Calculations on a Te atom occupying a Sb lattice site in rhombohedral Al₇P₄Sb₃ (R3, rhombohedral) (1/12 substitution) with PBEsol yield a theoretical width of the largest electronic gap close to EF of 1.134 eV and a theoretical energy gap between occupied and unoccupied states of 0.000 eV.
Calculations on a neutral Fe-site vacancy in monoclinic SrLaFeSnO₆ (Pc, monoclinic) (40-atom supercell) with r²SCAN (remark: not the ground state; doubtful: two programs disagree under PBEsol) yield a net magnetic moment of the simulation cell (spin only) of 12 Bohr magnetons.
With PET-OMat-S (machine-learned potential), we obtain for a neutral Li interstitial in Al6PAs3Sb2 (Pm) (24-atom cell, from the pure elements) an E_form of -0.19 eV.
With PET-OMat-S (machine-learned potential), we obtain for an Al atom occupying a Pt lattice site (site 1 of 5) in tetragonal NbMnPt₁₄ (P4/mmm, tetragonal) (1/28 substitution) a ΔE_sub of -2.76 eV.
With SevenNet-l3i5 (machine-learned potential), we obtain for a rhombohedral MnFe₄(0001) slab (R3̄m, rhombohedral) (12.1-Å-thick slab) a γ_surf of 2.42 J m⁻².
With HSE06, we obtain for a monoclinic CsTlTeSe₂(010) slab (C2/m, monoclinic) (10.7-Å-thick slab) an IP of 4.25 eV.
With SCAN+rVV10, we obtain for Co substituting for Mo in γ-MoC (P-6m2) (1 in 18) (remark: doubtful: it includes the strain energy of another functional's geometry) a ΔE_sub of 2.71 eV.
With LDA, we obtain for As substituting for O (site 3 of 4) in Li2B4O7 (I41cd) (1 in 28) a net magnetic moment of the simulation cell (spin only) of 1 Bohr magnetons and a highest spin magnetic moment among all atomic sites of 0.178 Bohr magnetons.
Calculations on the (11-20) surface of MgSnO3 (R3c) (7.9 Å film) with PBEsol yield a γ_surf of 1.63 J m⁻².
Calculations on a Ca atom occupying a Sr lattice site in infinite-layer SrCuO₂ (P4/mmm, tetragonal) (1/8 substitution) with PBEsol+DMFT yield a largest lasting magnetic moment of any d shell in the paramagnetic regime of 0.161 Bohr magnetons and a max. d-shell μ_inst of 0.754 Bohr magnetons.
Calculations on a tetragonal TiPtAu(110) slab (P4/nmm, tetragonal) (9.5-Å-thick slab) with r²SCAN (remark: doubtful) yield a density of electronic states g(E) within roughly 0.2 eV on either side of the Fermi level of 0.578 states/eV per atom.
Calculations on a trigonal FeCo₅Pd₂(112̄0) slab (P3m1, trigonal) (5.1-Å-thick slab) with HSE12 (remark: doubtful: the cells may be in different spin or electronic states, so their differences needn't come from the stated change) yield a net spin moment of 1.75 μ_B/atom.
Calculations on a Hg atom occupying an Al lattice site (site 6 of 6) in orthorhombic Al₈P₇As (Amm2, orthorhombic) (1/16 substitution) with MN15 (remark: doubtful) yield a net magnetic moment of the simulation cell (spin only) of 1 Bohr magnetons.
With r²SCAN, we obtain for cubic CrFe₂Ga (F4̄3m, cubic) a net spin moment of 1.88 μ_B/atom. When CrFe2Ga (L2_1, Fm-3m) is measured, the saturation moment per atom is 0.65 μB.
Calculations on Sb substituting for Pb in Sc5Pb3 (P63/mcm) (1 in 12) with PBEsol yield a density of electronic states g(E) within roughly 0.4 eV on either side of the Fermi level of 0.792 states/eV per atom.
With r²SCAN+D3(BJ)-ATM, we obtain for a neutral H interstitial defect in monoclinic InGa₂As₂Sb (Cm, monoclinic) (36-atom cell, chemical potentials of the pure elements) an E_form of 1.63 eV.